Computed values

## MgAuZn (space group #129)
r²SCAN results
volumetric mass density: 8.96 g/cm³
energy relative to the most stable decomposition products: 38 meV/atom
cohesion energy: 2.57 eV/atom
D(EF): 0.33 per eV per atom

## LuTaO4 (space group #88)
r²SCAN results
volumetric mass density: 9.74 g/cm³
energy relative to the most stable decomposition products: 15 meV/atom
cohesion energy: 7.41 eV/atom
observed: LuTaO4 (phase not stated): density = 9.75 g/cm³

## VMnRuRh (space group #216)
r²SCAN results
volumetric mass density: 9.40 g/cm³
D(EF): 0.24 per eV per atom

## La2Ga2Te (space group R-3m)
r²SCAN+rVV10 results
volumetric mass density: 6.51 g/cm³
energy relative to the most stable decomposition products: -52 meV/atom
cohesion energy: 4.68 eV/atom
D(EF): 0.23 per eV per atom

## Ba5Nb4O15 (space group P-3m1)
r²SCAN results
volumetric mass density: 6.24 g/cm³
energy relative to the most stable decomposition products: -42 meV/atom
cohesion energy: 6.48 eV/atom

## ZnTaWN3 (space group P63mc)
r²SCAN+rVV10 results
volumetric mass density: 12.88 g/cm³
energy relative to the most stable decomposition products: 73 meV/atom
cohesion energy: 6.19 eV/atom
D(EF): 0.04 per eV per atom

## LiGaTi2O6 (space group #8)
r²SCAN results
volumetric mass density: 4.14 g/cm³
energy relative to the most stable decomposition products: 71 meV/atom
cohesion energy: 5.90 eV/atom

## Ta4Be2C5 (space group P-3m1)
r²SCAN results
volumetric mass density: 12.13 g/cm³
energy relative to the most stable decomposition products: 25 meV/atom
cohesion energy: 7.60 eV/atom
D(EF): 0.25 per eV per atom

## Pt2ZnGa2Ge (space group Pnma)
revTPSS results
volumetric mass density: 10.74 g/cm³
D(EF): 0.38 per eV per atom

## Co4SiO8 (space group F-43m)
r²SCAN+U results
volumetric mass density: 5.38 g/cm³
energy relative to the most stable decomposition products: 142 meV/atom

## BiInS2 (space group #164)
optB86b-vdW results
volumetric mass density: 6.05 g/cm³
energy relative to the most stable decomposition products: 101 meV/atom
D(EF): 0.02 per eV per atom

## Hf3TeSe2 (space group #189)
r²SCAN+rVV10 results
volumetric mass density: 11.10 g/cm³
energy relative to the most stable decomposition products: 29 meV/atom
cohesion energy: 5.82 eV/atom
D(EF): 0.08 per eV per atom

## Li2BiInS4 (space group #13)
r²SCAN results
volumetric mass density: 4.77 g/cm³
energy relative to the most stable decomposition products: 53 meV/atom
cohesion energy: 3.40 eV/atom

## pyrochlore Tl2Ru2O7
r²SCAN results
volumetric mass density: 9.00 g/cm³
energy relative to the most stable decomposition products: -6 meV/atom
cohesion energy: 4.37 eV/atom

## MgSn3Sb3Te (space group #221)
r²SCAN+rVV10 results
volumetric mass density: 6.37 g/cm³
energy relative to the most stable decomposition products: 185 meV/atom
cohesion energy: 2.97 eV/atom
D(EF): 0.51 per eV per atom

## BaRh2Sb2 (space group I4/mmm)
r²SCAN results
volumetric mass density: 7.80 g/cm³
cohesion energy: 4.37 eV/atom
D(EF): 0.755 per eV per atom

## K2FeGeO4 (space group #82)
r²SCAN+U results
volumetric mass density: 3.70 g/cm³
energy relative to the most stable decomposition products: -23 meV/atom

## Ge8Te7Se (space group R3m)
r²SCAN+D4 results
volumetric mass density: 5.87 g/cm³
energy relative to the most stable decomposition products: 29 meV/atom

## LuNi2CuZn2 (space group Cmmm)
r²SCAN results
volumetric mass density: 9.42 g/cm³
energy relative to the most stable decomposition products: 0 meV/atom
cohesion energy: 3.75 eV/atom
D(EF): 0.49 per eV per atom

## SrMo5O8 (space group P21/c)
r²SCAN results
volumetric mass density: 7.08 g/cm³
energy relative to the most stable decomposition products: -74 meV/atom
cohesion energy: 5.93 eV/atom

## Sr4HgSi (space group #26)
r²SCAN results
volumetric mass density: 4.50 g/cm³
energy relative to the most stable decomposition products: 37 meV/atom
cohesion energy: 2.45 eV/atom
D(EF): 0.49 per eV per atom

## MgGe3Se4 (space group #160)
r²SCAN+rVV10 results
volumetric mass density: 5.26 g/cm³
energy relative to the most stable decomposition products: 63 meV/atom
cohesion energy: 3.59 eV/atom

## CdSn2GeSe4 (space group R3m)
r²SCAN results
volumetric mass density: 5.62 g/cm³
energy relative to the most stable decomposition products: 75 meV/atom
cohesion energy: 3.10 eV/atom

## BiZr3Te2 (space group #189)
r²SCAN+rVV10 results
volumetric mass density: 8.26 g/cm³
energy relative to the most stable decomposition products: 52 meV/atom
cohesion energy: 5.05 eV/atom
D(EF): 0.66 per eV per atom

## CuPt-ordered InGaP2 (space group R3m)
r²SCAN results
volumetric mass density: 4.45 g/cm³
energy relative to the most stable decomposition products: 42 meV/atom
cohesion energy: 3.41 eV/atom

## Sr4MgPd (space group F-43m)
r²SCAN results
volumetric mass density: 3.49 g/cm³
energy relative to the most stable decomposition products: 18 meV/atom
cohesion energy: 2.42 eV/atom
D(EF): 0.71 per eV per atom

## MnFeCo6 (space group #123)
r²SCAN results
volumetric mass density: 8.51 g/cm³
energy relative to the most stable decomposition products: 28 meV/atom
cohesion energy: 4.60 eV/atom
D(EF): 0.89 per eV per atom

## CaMgAu4 (space group #216)
r²SCAN results
volumetric mass density: 11.71 g/cm³
energy relative to the most stable decomposition products: 138 meV/atom
cohesion energy: 3.39 eV/atom
D(EF): 0.49 per eV per atom

## Ge3Te4 (space group R-3m)
optB86b-vdW results
volumetric mass density: 6.32 g/cm³
energy relative to the most stable decomposition products: 26 meV/atom
D(EF): 0.64 per eV per atom

## K3Tc4O12 (space group #229)
r²SCAN+rVV10 results
volumetric mass density: 5.17 g/cm³
energy relative to the most stable decomposition products: 61 meV/atom
cohesion energy: 5.12 eV/atom
D(EF): 0.35 per eV per atom

## chalcopyrite MgGeP2
r²SCAN results
volumetric mass density: 2.99 g/cm³
energy relative to the most stable decomposition products: 5 meV/atom
cohesion energy: 3.50 eV/atom
observed: MgGeP2 (sphalerite, F-43m): density = 2.92 g/cm³ (298 K, X-ray)

## K4NaAlP2 (space group #72)
r²SCAN results
volumetric mass density: 1.55 g/cm³
energy relative to the most stable decomposition products: 54 meV/atom
cohesion energy: 2.33 eV/atom
D(EF): 0.26 per eV per atom